When triclinic Zn4S2SeTe in P1 (P1 order with 54% unlike pairs) is calculated with DFT-PBE, the density is 4.767 g/cm³, the mean distance to the nearest neighbour is 2.412 Å, the lattice constant a is 6.977 Å, the lattice constant b is 8.067 Å and the lattice constant c is 8.068 Å.
We ran DFT-r2SCAN on rock-salt InSe in Fm-3m and found that its density of states within about 0.2 eV of the Fermi level is 0.477 states/eV per atom and its mean Fermi velocity is 8.559 10⁵ m/s.
When tetragonal ZnMg5Se6 in P4/mmm is calculated with PBE+U+D3(BJ), the mean electron effective mass is 0.32 electron masses.
We ran PET-OMat-S (machine-learned potential) on monoclinic WGeSi in Cm and found that its formation energy is -0.11 eV per atom.